Calculated properties

| Compound | Symmetry | Method | Result |
|---|---|---|---|
| CaCuZn3 | Cmcm | r²SCAN | electron occupation of the 3d subshell per copper atom 9.8; EF-referenced center of mass of the occupied Cu 3d partial DOS -3.15 eV; electron occupation of the 3d subshell per zinc atom 10; EF-referenced center of mass of the occupied Zn 3d partial DOS -7.47 eV |
| Al2Au2BaMg | P-3m1 | r²SCAN | enthalpy of formation -0.63 eV/atom |
| Cu2La2O5 | C2/m | r²SCAN | average on-site plus induced spin moment μs per Cu 0.61 μ_B |
| Ir2LaNb2 | I4/mmm | r²SCAN | real part of the dielectric constant at a wavelength of 633 nm 8.0; imaginary part of the dielectric constant at a wavelength of 633 nm 25 |
| AsSSe | C2/m | r2SCAN+rVV10 | bulk modulus 30 GPa |
| Au7BiIn2 | Cmmm | r²SCAN | plasma frequency 5.11 eV; r.m.s. Fermi speed 8.14 ×10⁵ m/s; figure of merit ρ0λ 16.4 ×10⁻¹⁶ Ω m²; minimum plasma frequency 4.77 eV; largest principal plasma frequency 5.34 eV; ρλ along the most favorable axis 15.3 ×10⁻¹⁶ Ω m² |
| Cr4MnTe8 | R-3m | r2SCAN+rVV10 | Cr–Te nearest-neighbor distance 2.72 Å; Mn–Te nearest-neighbor distance 2.80 Å |
| Ce2NaO12P3 | Cc | r²SCAN | electron occupation of the 5d subshell per cerium atom 1.3; occupied Ce 5d band centre relative to the VBM -3.71 eV; electron occupation of the 4f subshell per cerium atom 0.8; occupied Ce 4f band centre relative to the VBM -1.62 eV; electron occupation of the 3p subshell per phosphorus atom 1.0; occupied P 3p band centre relative to the VBM -4.88 eV |